Formula & Symmetry & Functional & Bulk modulus B$_{0}$ [GPa] \\
\hline
RbInGeBr$_{6}$ & P312, trigonal & DFT (PBEsol) & 12 \\